Computed values

bare monoclinic ZrO2(-111), C atom (in C2H6N; bonded to 3 H and N; C-N 1.43 Å) of the adsorbed product of the step Hf(NMe2)3* → Hf(NMe2)2* + NMe2* (earlier: Hf(NMe2)4 dissociates at its bond to NMe2), coverage 0.75 per nm²
functional: r2SCAN ΔSCF on r2SCAN+rVV10 geometries
remark: its lab check passed, but had no case like this; the product may have lower forms
binding energy Eb of the carbon 1s level with respect to the vacuum level of the surface without adsorbates (calibrated to one measured line): 291.09 eV

SiO2(101) (α-cristobalite, 4.9 single silanols/nm²), band of the scissor of CH2 bonded to C and Ru (mixed with the C-C stretch of CH2 bonded to C and Ru; antisymmetric deformation of CH3 bonded to C; 2 modes per cell) at the reacting site after the step O-H* + Ru(EtCp)(dmpd) → O-Ru(dmpd)* + EtCpH (dmpd = 2,4-dimethylpentadienyl), 1.6 nm² cell
functional: r2SCAN+rVV10
remark: not checked against measurements; the product may have lower forms
integrated IR absorption intensity per cell, polarised along the surface normal: 0.6 km/mol

gas-phase formation of Si(OCH3)4 and CH4 from Si(CH3)(OCH3)3 and CH3OH by protonolysis
functional: PBE0-D3(BJ)//ωB97X-D3(BJ)
enthalpy change of the reaction at 298 K: -109.2 kJ/mol

TiAl3 (space group I4/mmm), Br trapped at a vacancy of Ti, Br next to 3 Ti and 9 Al, one Al atom moved from its own site to a site of Ti, including the vacancy's formation, Br taken from HBr with release of H2, removed Ti referred to the pure element
functional: RPBE on rescaled r2SCAN geometries
remark: not checked against measurements
energy of solution ΔE_sol (ZPE not included): 4.26 eV
ΔE_sol (with r2SCAN ZPE correction): 4.26 eV